[r2SCAN with half a core hole] Ga-Zn-O in the amorphous phase (Ga:Zn at. ratio 1:1), mean spectrum of 8 random O atoms, quenched, defect-free, sample ID 7, 1 eV broadening applied, energy calibrant: measured ZnO peak (remark: such values missed their lab check; a learned potential made the glass): photon energy at which the O K-edge absorption cross section first reaches 0.25 Mb = 532.42 eV, normalized first moment of the O K-edge XAS spectrum over 528–548 eV = 539.04 eV, photon energy hν of the single maximum in the O K-edge photoabsorption cross-section = 536.5 eV
[rev-vdW-DF2] β-Si3N4(0001) covered with NH2 (6.0 nm⁻²) and NH (6.0 nm⁻²), band of the symmetric N-H stretch of NH2 bonded to Hf (one mode per cell) at the reacting site before the step N-HfCl2(NH2)* + NH3 → N-HfCl(NH2)2* + HCl (earlier: HfCl4 binds at N-H and loses Cl as HCl, then NH3 replaces the grafted group's Cl with NH2, releasing HCl), 1.5 nm² per periodic cell (remark: not checked against measurements): IR intensity per cell from the dynamic dipole normal to the surface = 0.4 km/mol
[optB88-vdW on rev-vdW-DF2 geometries] adsorbate-free RuAl(110), ordered monolayer of the phosphonic acid C8H19O3P (R-PO(OH)2 → RPO3* + H2, R = octyl) (remark: this kind of calculation missed its lab check; r2SCAN+rVV10's magnetism here may be an artefact; at one density or more, the molecules pull a cation off the surface, and may etch it): packing density with the lower energy per molecule (3.19 vs. 3.99) = 3.19 molecules/nm²
[r2SCAN meta-GGA] amorphous In-Zn oxide (In:Zn = 1:1), 90 O atoms, defect-free, quenched sample 6 (remark: not checked against measurements; a learned potential made the glass): O 1s XPS binding energy shift from the all-O average (initial-state approximation, mean of the 3 sites bonded to 1 In and 2 Zn) = -0.39 eV, O 1s XPS binding energy shift from the all-O average (initial-state approximation, mean of the 16 sites bonded to 1 In and 3 Zn) = 0.05 eV
[rev-vdW-DF2] reaction Sc(N(CH3)2)* → Sc(CH3NCH2)* + H* on Sc/Si-terminated ScSi(010) (axes c < a < b) (remark: the barrier may be too low, as DFT didn't follow the whole path): carbon-hydrogen distance in the activated complex (bond being broken) = 1.63 Å, absolute value of the transition-state imaginary frequency, frozen slab = 1050 cm^-1, transition-state net Bader charge of the adsorbate = -0.23 e, ΔZPE‡ (forward) = -0.17 eV
[r2SCAN meta-GGA] Al3Ni2 [P-3m1], Ni2Al3-type structure: Bader charge of Ni on the site beside 8 Al and 3 Ni = -2.66 e, Bader charge of Al on the site beside 6 Ni and 6 Al = 1.83 e, Bader charge of Al on the site beside 5 Ni and 6 Al = 1.74 e
[RPBE on r2SCAN geometries] reconstructed OH-terminated amorphous SiO2 surface with 0.7 HF/nm² added, recoil ejection of Si(OH)2 from the surface, Si(OH)2 launched as a whole along the outward normal, its Si having 2 bonds to surface O and lying 2.52 Å below the outermost atom, 1.45 nm² surface cell, T = 0 K (remark: not checked against measurements; a learned potential made the glass): rigid separation energy of neutral Si(OH)2 from the surface (no atoms relaxed) = 9.69 eV
[optB88-vdW//rev-vdW-DF2] reaction Hf(Cp)* → Hf* + (Cp)* on Si-terminated HfSi(210) (axes b < c < a) (remark: this method puts whole depositions too far uphill): reaction energy at infinite separation of the adsorbed species = 1.45 eV
[r2SCAN+rVV10//rev-vdW-DF2] H2* → 2 H* on O-precovered Ir(211) (9.1 O/nm²), slab cell with a surface area of 1.09 nm² (remark: the same calculation in rev-vdW-DF2 missed its lab check on clean surfaces' barriers; the layer has a lower arrangement that the search missed; the search may have missed a lower arrangement of the layer; the saddle is mainly another motion than the bond's breaking; the top lies below the separated reactants or products): ETS relative to the gas-phase reactant = -0.16 eV
[HISS] sinoite (disilicon dinitride oxide), point defect Fe_Si, spin-polarized, total moment 3 μB at charge state +1 and 4 μB at charge state 0 (remark: the spin is unsure; such values missed their lab check): emission bandwidth at 0 K for electron capture by a center of charge +1 = 0.67 eV
[r2SCAN ΔSCF on HSE06 geometries] nitrided SiO2 film on the polar 4H-SiC surfaces, C atom (bonded to 4 Si at 1.89 to 1.90 Å; 3.2 Å from the defect's centre; 3.2 Å into the 4H-SiC from the interface at the C face (000-1) of 4H-SiC) at interstitial H (charge +1; 2.3 Å into the 4H-SiC from the interface at the C face (000-1) of 4H-SiC) in a stack (remark: atoms' shifts narrowly missed their lab check; one small model of the interface): C 1s XPS peak shift toward higher binding energy relative to the mean line inside defect-free 4H-SiC = 0.45 eV
[transition-state theory on r2SCAN+rVV10] single adatom of Os on a one-layer-thick MoTe2 sheet (remark: this method missed its lab check on barriers; the adatom is metastable, as it's lower once it enters or rearranges the surface): rate constant k_hop(25 °C) per path, easiest direction = 2.9e-12 s⁻¹, rate constant k_hop(100 °C) per path, easiest direction = 2.3e-07 s⁻¹, rate constant k_hop(250 °C) per path, easiest direction = 0.089 s⁻¹, rate constant k_hop(400 °C) per path, easiest direction = 110 s⁻¹
[RPBE + transition-state theory with a kT/h prefactor] O dangling bond (backed by two Hf) near the interface of amorphous HfO2 on monolayer MoS2, 1.4 Å into the amorphous HfO2 from interface 2, total charge 0, reaction: O-H + H′2 → O-H′ + HH′ (remark: one path at one site in one model; not checked against measurements): decadic logarithm of the forward rate constant in 1/s, corrected for zero-point energy, at 125 °C = -1.7, decadic logarithm of the forward rate constant in 1/s, corrected for zero-point energy, at 400 °C = 4.5, log10 of the ZPE-corrected reverse rate constant in s⁻¹ at 125 °C = -2.4, log10 of the ZPE-corrected reverse rate constant in s⁻¹ at 400 °C = 4.1
[HISS] F-for-O substitution in amorphous In-Ga oxide with 1 In to every 2 Ga, O site with d(O–Ga) = 1.83 Å and d(O–In) = 2.06, 2.15 Å in the defect-free cell (remark: a learned potential made the glass; not checked against measurements; one site in one model; it settled at another place or with other bonds; includes a lasting rearrangement of the glass): Fermi level, counted upwards from the conduction band minimum, at which the ion takes two electrons and parts into a neutral O vacancy and a distant ion (charge +1) = -0.23 eV
[r2SCAN+rVV10] gallium antimonide, point defect Sr_Ga: dNN(Sr–Sb) at q = +1 = 3.08 Å, magnitude of the Sr displacement from its lattice site for defect charge +1 = 1.42 Å, dNN(Sr–Sb) at q = 0 = 3.07 Å, magnitude of the Sr displacement from its lattice site for defect charge 0 = 1.39 Å, dNN(Sr–Sb) at q = -1 = 2.98 Å, magnitude of the Sr displacement from its lattice site for defect charge -1 = 2.07 Å
[RPBE//rev-vdW-DF2] reaction Ru(C6H6)(chd)* → Ru(cyclo[CCHCHCHCHCH])(chd)* + H* on Ru(10-15) precovered with 1.2 chd per nm², 1.69 nm² cell, chd: 1,3-cyclohexadiene: ETS relative to the gas-phase reactant = 0.85 eV, transition-state destabilization relative to the clean surface, both energies referenced to the gas (positive = less stable) = 1.60 eV
[r2SCAN+rVV10] hydroxylated α-Al2O3(1-102), with 4.1 terminal OH and 4.1 bridging OH per nm², after replacing 8.2 OH per nm² by F, 1.22 nm² cell (remark: a rebuilt layer, which a real surface needn't reach; the starting surface has a lower form): mean Bader charge before modification of surface Al bonded to 1 F of the added atoms = 2.59 e, mean atoms-in-molecules (AIM) Bader charge after the modification for surface Al having 1 added F in its coordination shell = 2.60 e, pre-modification average Al–O back-bond distance (bonds that remain unbroken) at surface Al sites that bind 1 added F = 1.917 Å, mean d(Al–O) of intact back bonds, post-modification, surface Al with 1 added F = 1.907 Å
[transition-state theory on rev-vdW-DF2 on r2SCAN+rVV10 geometries] one F atom on free-standing graphene with a 21.8° tilt boundary of pentagons and heptagons (remark: not checked against measurements; bonds of the sheet break open; the atom probably desorbs more easily than it passes; rough, by a factor of ten or more; no tunnelling): base-10 logarithm of the through-sheet barrier-crossing rate in s⁻¹ (from the landing position, 25 °C) = -75.2, base-10 logarithm of the through-sheet barrier-crossing rate in s⁻¹ (from the landing position, 400 °C) = -26.4
[rev-vdW-DF2//r2SCAN+rVV10] Si(110), with one H on each top Si atom, etch step (*Si)(*SiH)2SiBr + Br(g) → (*SiH)2SiBr2 + *Si• (Br• breaking the Si-Si back bond), 1.25 nm² cell (remark: not checked against measurements; without the halogen atom's spin-orbit coupling): adsorption energy E_ads prior to reaction, with negative values for exothermic adsorption = -0.60 eV, reaction energy from the separated reactants to the product = -1.08 eV
[HSE06 hybrid DFT] gallium phosphide, point defect Zr_Ga, charge -1, spin 1, about Td symmetry, nucleus: P with 4 Ga at 2.35 to 2.37 Å, 4.53 Å from the atom with the most spin, mean of 12 alike (remark: the isotropic part lacks core polarization): isotropic hfcc a(³¹P) = -1.52 MHz, ³¹P anisotropic hyperfine coupling constant b (A∥ = a + 2b) = 0.49 MHz
[HSE06 hybrid DFT] ordered Hf0.5Zr0.5O2 [Pc], (v_O–La_Hf) defect complex, chemically ordered alloy, most stable configuration at every charge state (remark: not checked against measurements): lowest principal value of the defect elastic dipole, q = -1, Fermi energy at the valence-band maximum (expansion positive) = 9.4 eV, elastic dipole tensor, middle principal component, q = -1, EF at VBM, positive if the defect expands the lattice = 14.6 eV, maximum principal elastic dipole, charge -1, EF − E_VBM = 0 (positive for expansion) = 17.8 eV
[r2SCAN+rVV10] dicobalt hexacarbonyl tert-butylacetylene adsorbed on hydroxylated rutile SnO2(110), with 4.7 terminal OH and 4.7 bridging OH per nm², not dissociated, surface concentration 0.78E14 cm-2: Bader net charge on the adsorbed molecule or its fragments = 0.00 e, vacuum energy level shift on adsorption = 0.21 eV
[HSE06 on r2SCAN geometries] amorphous 2:3:1 indium-gallium-zinc oxide, In atom (bonded to 6 O; 3.90 Å from the defect) at an O vacancy holding one H (charge -1; as H on metal; the missing O was bonded to 2 In, 1 Ga and 1 Zn; nearest metals In at 1.7 Å, Zn at 2.2 Å, Ga at 2.3 Å, In at 3.1 Å and Ga at 3.4 Å) (remark: such values missed their lab check, which had only other elements; a learned potential made the glass; it may ionize in a larger cell; metals trap two of the electrons, and in HSE06 such forms are almost never as stable as charge +1; the sign means little, as η is near 1): quadrupole coupling constant C_Q of ¹¹⁵In = 101 MHz
[r2SCAN ΔSCF on r2SCAN+rVV10 geometries] InGaZnO4 (amorphous, 6.9 surface OH per nm²), surface In atom (bonded to 5 O; 3.8 Å below the adsorbate-free surface's top heavy atom) beside the adsorbed product of the step O-H* + O-AlCl2* → (O)2AlCl* + HCl (earlier: AlCl3 monomer binds at O-H and loses Cl as HCl), adsorbate coverage of 0.86 per nm² (remark: its lab check passed, but had no case like this; one small patch, and a learned potential made the glass; the surface is metastable, as it has a lower form; its calibration, in a metal, may not carry over; the product may have lower forms): binding energy Eb of the indium 3d5/2 level with respect to the vacuum level of the surface without adsorbates (calibrated to one measured line) = 449.20 eV